First-principles data

At the ωB97X-D3(BJ) (ωB97X-V for some structures) level, the gas-phase reaction WCl5 + Si(NH2)4 → W(NHSi(NH2)3)Cl4 + HCl (second reactant: a molecular model of an amino group; surface modeled: silicon nitride) (remark: another of the model's groups binds in the highest saddle, which may lie too low) shows a transition-state entropy at 298 K and 1 bar (relative to the separated reactants, doublet path, step 2 of 2) of -191.6 J/(mol K) and a zero-point contribution to the transition-state enthalpy (relative to the separated reactants, doublet path, step 2 of 2) of 7.0 kJ/mol.

At the RPBE level, Ta in Im-3m (in tension along [110], other stresses relaxed) (remark: past the first instability in r2SCAN) shows a Cauchy stress at 40% tensile strain of 31.1 GPa.

At the r²SCAN+rVV10 level, the etch step (*Ge)(*GeH)(*Si)SiH + H(g) → (*Ge)(*GeH)SiH2 + *Si• (H• breaking the Si-Si back bond) on H-terminated Si0.5Ge0.5(100)-(2×1) with one H per dimer atom (at a site with one Si that starts bonded to H at 1.49, Si at 2.36, Ge at 2.40 and Ge at 2.45 Å, whose 2.36 Å bond breaks, 1.22 nm² cell) (remark: one random arrangement of the alloy) shows a zero-point term in the energy of reaction, referenced to the separated reactants of 0.19 eV.

According to ωB97X-D3(BJ), gaseous C6F12O⁻ (doublet, anion of: perfluoro(2-methyl-3-pentanone)) has a least positive Hirshfeld partial charge among the fluorine atoms of -0.13 e, a max. Hirshfeld charge on one F atom of -0.08 e, a least positive Hirshfeld partial charge among the carbon atoms of -0.13 e, a max. Hirshfeld charge on one C atom of 0.19 e, a stockholder (Hirshfeld) charge on O of -0.37 e and a lowest Hirshfeld spin population (Nα − Nβ) on one F atom of 0.00.

According to scalar-relativistic r²SCAN, an isolated pair of neutral Te and Ir atoms (lowest electronic state found, relative to the separate atoms) (remark: not checked against measurements) has an energy relative to the separated atoms at R = 0.4 Å of 8605.8 eV, an energy relative to the separated atoms at R = 0.45 Å of 5982.7 eV, an energy relative to the separated atoms at R = 0.5 Å of 4305.2 eV, an energy relative to the separated atoms at R = 0.6 Å of 2392.0 eV, an energy relative to the separated atoms at R = 0.7 Å of 1377.9 eV and an energy relative to the separated atoms at R = 0.8 Å of 816.3 eV.

According to rev-vdW-DF2//r²SCAN+rVV10, H2 adsorbed on methylated a-SiO2 (SiOCH model, 2.8 Si-CH3/nm², 1.4 OH/nm²) after the reaction O-H* + MoOCl4 → O-MoOCl3* + HCl (1.45 nm² cell) (remark: not checked against measurements; one patch of a glass that a learned potential made; the reference surface relaxed to a lower form; the slab may have a lower form) has an adsorption energy for molecular (undissociated) adsorption, negative if favorable of -0.08 eV.

According to RPBE, Pt_3 cluster on the bare WC(0001) surface with W as the outermost layer (unreacted with the surface) (remark: the same calculation in r2SCAN+rVV10 missed its lab check) has an energy of the heaped or upright form less the flat-lying form of 2.17 eV.

According to PBE0-D3(BJ)//ωB97X-D3(BJ), the gas-phase ion-pair dissociation e⁻ + TaCl2Br3 → TaClBr3⁺ + Cl⁻ + e⁻ (remark: not checked against measurements) has an Eth (thermochemical, 0 K) of 6.98 eV.

At the r²SCAN+rVV10 on r²SCAN geometries level, the recoil ejection of H from the surface of initially bare Ru(0001), then modified (added H: 1.3 per nm²) (kick along the outward normal to the H atom, which has 3 H-Ru bonds to the surface and is outermost, 0.76 nm² cell at 0 K) (remark: the same calculation in r2SCAN missed its lab check on differences between elements' cohesive energies) shows a rigid dissociation energy for loss of neutral H (no atoms relaxed) of 3.03 eV.

At the optB88-vdW//rev-vdW-DF2 level, the reaction N2* → 2 N* on Al-terminated γ-TiAl(110) (remark: not checked against measurements) shows an energy change of the surface reaction, each species adsorbed on its own of -3.06 eV.

At the r²SCAN+rVV10 level, vacancy-compensated Cd-doped Pca2₁ ZrO2, Cd on 6.25% of cation sites and vacancies on 3.12% of O sites (stress-free, one quasi-random Zr30Cd2O62 cell, uniform polarization reversal through the tetragonal structure) (remark: not checked against measurements) shows a polarisation switching barrier of 32.2 meV per formula unit, an energy of the switched state referenced to the as-built state, dopants staying on the same sites of 25.6 meV per formula unit and a Psp (half the switching charge along c) of 44.7 μC/cm².

According to HSE06 on r²SCAN geometries, an H atom (of a hydroxyl; nearest O at 0.971 and 1.96 Å; its O has In at 2.20 Å (which has 5 O), In at 2.22 Å (6 O), In at 2.25 Å (5 O)) at interstitial H (charge -1; as a hydroxyl; nearest metals In at 2.4 Å, In at 2.5 Å, In at 2.5 Å, In at 2.6 Å and In at 3.1 Å) in amorphous indium gallium zinc oxide with an atomic ratio of In:Ga:Zn = 10:1:1 (remark: such values missed their lab check, which had only other elements; a learned potential made the glass; it may ionize in a larger cell; metals trap two of the electrons, and in HSE06 such forms are almost never as stable as charge +1; includes a lasting rearrangement of the glass) has a ²H C_Q of 0.278 MHz and an asymmetry ηQ of the quadrupole coupling tensor of 0.04.

At the ωB97X-D3(BJ) level, gaseous Mg(NH2)⁺ (singlet, cation of: amidomagnesium) shows a distance between Mg and N of 1.827 Å.

At the r²SCAN-D4//ωB97X-D3(BJ) level, the gas-phase dissociative electron attachment e⁻ + B(O)H → BO + H⁻ (remark: not checked against measurements) shows an Eth (thermochemical, 0 K) of 3.88 eV.

At the PBEsol + transition-state theory with r²SCAN vibrations level, Zr4Al3 in P6/mmm (stoichiometric crystal) (remark: the same calculation in r2SCAN missed its lab check on diffusion in compounds; leaves out a mechanism that could be faster; a lower path may exist) shows an in-plane (basal) diffusion activation energy Q of Zr at 300 °C (net atomic transport, not tracer) of 4.56 eV, a log10 of the mass-transport (not tracer) diffusion coefficient of Zr in cm²/s at 100 °C in the basal plane of -61.9, a log10 of the mass-transport (not tracer) diffusion coefficient of Zr in cm²/s at 300 °C in the basal plane of -40.4 and a log10 of the mass-transport (not tracer) diffusion coefficient of Zr in cm²/s at 400 °C in the basal plane of -34.4.

At the scalar-relativistic Hartree-Fock level, the isolated neutral V–Re diatomic system (lowest electronic state found, relative to the separate atoms) (remark: not checked against measurements; lacks spin-orbit coupling, which matters here) shows an energy relative to the separated atoms at R = 1.6 Å of 8.896 eV and an energy relative to the separated atoms at R = 1.8 Å of 4.720 eV.

According to rev-vdW-DF2//r²SCAN+rVV10, the reaction Si-H* + HfI4 → Si-HfI3* + HI on 2×1-reconstructed Si(100) with both atoms of each dimer terminated by one H apiece (1.18 nm² cell) (remark: not checked against measurements) has a ΔEr for forming the adsorbed products from the non-interacting reactants of 0.88 eV, an E(separated products) − E(separated reactants) of 1.17 eV and an energy cost of desorbing the volatile by-product of 0.30 eV.

At the r²SCAN-D4//ωB97X-D3(BJ) level, H + TiI4 → HI + TiI3 (abstraction, gas phase) (remark: the same calculation in ωB97M-V missed its lab check on activation energies) shows an enthalpy of the doublet transition state relative to the separated reactants at 298 K of -8.9 kJ/mol.

According to LDA, polar orthorhombic (Pca21) Hf0.5Zr0.5O2 ((001) film at 0% biaxial strain, one quasi-random Hf16Zr16O64 cell, single domain, axis 1 the long one and 3 along the polarization as counted from fluorite) (remark: not checked against measurements) has a piezoelectric stress constant e33 of -1.61 C/m², a piezoelectric stress constant e31 of -1.24 C/m², a piezoelectric stress constant e32 of -1.53 C/m², a piezoelectric stress constant e15 of -0.17 C/m² and a piezoelectric stress constant e24 of 0.74 C/m².

At the ωB97M-V//ωB97X-D3(BJ) level, the gas-phase dissociative electron attachment e⁻ + CH2OMe → CH3OCH + H⁻ (parent molecule: methoxymethyl radical) (remark: not checked against measurements) shows an Eth (thermochemical, 0 K) of 2.62 eV.

At the HISS level, an O vacancy with added H near the interface of amorphous Al2O3 on amorphous SiO2 (1.2 Å into the amorphous Al2O3 from interface 1) (remark: one site in one model; a nearby site is lower; a lower state of another sort isn't counted; includes a wider rearrangement of the stack; a lower structure may be missing; the passivant doesn't stay bonded at the defect; its depth differs with its charge; not checked against measurements) shows an E_bind of H (isolated-atom reference, positive = stable against loss of the atom), same charge +2 with and without the atom of 0.71 eV.

At the optB88-vdW//rev-vdW-DF2 level, the reaction Mo((CH3)3CNH)((CH3)3CN)(NH2)* + H* → Mo((CH3)3CN)(NH2)* + (CH3)3CNH2* on Mo/N-terminated β-Mo2N(001) (remark: the same calculation in rev-vdW-DF2 missed its lab check; the program warned about an electronic state; the saddle is only one stage's, and another may be higher; DFT didn't follow the whole path) shows an Ea relative to separately adsorbed reactants of 1.97 eV.

According to GGA-PBEsol, S migration by the interstitial mechanism in InGaZnO4 in P2/m (with its cations ordered, path: the lowest for long-range travel along one line, charge +2) (remark: a rival form or path lies close; not checked against measurements) has a ΔP_min, lowest principal value of the transition-state elastic dipole tensor less the orientational average of the ground-state one (P > 0 for expansion) of -3.0 eV, a ΔP2 (ΔP1 ≤ ΔP2 ≤ ΔP3), principal values of the saddle-point elastic dipole minus the orientation-averaged ground-state dipole, positive = expansive of 1.2 eV and a largest principal value of the saddle-point elastic dipole tensor relative to the orientationally averaged ground-state dipole tensor (positive for lattice expansion) of 7.1 eV.

At the r²SCAN-D4/SMD//B3LYP-D4 level, Si nitride Si-N bond cleavage by HF2⁻ (Si(NHSiH3)(NH2)2-NH2 cluster, aqueous phase) (3 further explicit waters, etchant at 1 mol/L, an alternative to the lowest path found, associative path) (remark: this method missed its lab check; ωB97M-V's Si-N barriers are far below those from measured etch rates) shows a Gibbs energy of activation at 25 °C taken as the largest increase from the reactants or any preceding minimum of 28.0 kJ/mol.

According to rev-vdW-DF2, H2* + Cl* → HCl* + H* on CoAl (110), mixed Al–Co terminated surface (remark: this method missed its lab check; only an estimate, as no saddle converged) has an Ea relative to separately adsorbed reactants of 1.33 eV.

According to r²SCAN, an extra Mo atom in amorphous TiO2 (charge +5, mean over cells' lowest sites) (remark: this method missed its lab check; a learned potential made the glass) has a dNN of Mo of 1.80 Å.

According to PBE0-D3(BJ), the gas-phase reaction Sn(OtBu)4 → Sn(OtBu)3 + OtBu has a d(Sn-O) to the leaving ligand in the reactant of 1.950 Å, an overall Wiberg-Mayer bond order between the leaving ligand and the rest of the complex of 0.73, a relaxed bond force constant k_relaxed for the bond that dissociates of 321 N/m, an atoms-in-molecules (AIM) charge on the leaving ligand in the reactant of -0.61 e and a non-ZPE-corrected dissociation energy to fragments in their unrelaxed geometries of 338 kJ/mol.

At the r²SCAN on r²SCAN+rVV10 geometries level, a substrate-free Hf0.5Zr0.5O2 film with a thickness of 8 cation layers, cut parallel to the (101) plane of the polar Pca21 crystal (polar axis c, Hf and Zr in alternate planes, at +3% biaxial strain, with 1 × (OH⁻ added on the positive face and H⁺ added on the negative face) per 39 Å² cell) (remark: not checked against measurements; includes the effect of the field from its faces' net charge) shows an excess energy per surface area (mean of both faces, relative to the equally strained crystal and free H2O at 0 K) of 1.238 J/m², an energy relative to the bulk monoclinic (P21/c) phase without strain and free H2O at 0 K of 483.6 meV per cation and an E(products) − E(reactants) per pair of charges put on the faces when the bare slab takes up H2O of -2.513 eV.

At the rev-vdW-DF2 level, an ordered monolayer of the thiol C18H38S (R-SH → RS* + H*, R = octadecyl, H* on a surface anion) on bare monoclinic HfO2(001) (2.53 molecules per nm², 2 per cell) (remark: this kind of calculation missed its lab check; such tilts were far too large; includes a rearrangement of the surface) shows an average chain tilt angle with respect to the surface normal of 64.5 degrees.

According to harmonic transition-state theory on r²SCAN+rVV10//rev-vdW-DF2, TiBr2* dissociation to TiBr* + Br* on the TiN(100) surface exposing both N and Ti (remark: the same calculation in rev-vdW-DF2 missed its lab check on barriers) has a lg(k_fwd/s⁻¹) at 200 °C of -1.6, a lg(k_fwd/s⁻¹) at 300 °C of 0.9, a lg(k_fwd/s⁻¹) at 400 °C of 2.7 and a log10 of the reverse rate coefficient in s⁻¹ per surface site at 300 °C, for unit coverages of the reacting species of 10.9.

At the HSE level, an a-SiO2 film on a-InGaZnO4 (interface 1) (remark: one small model of the interface; this method missed its lab check) shows an EV(a-InGaZnO4) − EV(a-SiO2) of 0.38 eV and a CBO, CBM of a-SiO2 minus CBM of a-InGaZnO4 of 4.47 eV.

At the ωB97M-V//ωB97X-D3(BJ) level, the gas-phase ion-pair formation e⁻ + Mo(O)EtCl → MoEtCl⁺ + O⁻ + e⁻ (remark: not checked against measurements; unsure, as CCSD(T) disagrees; a ground state's spin is unsure) shows an Eth (thermochemical, 0 K) of 12.40 eV.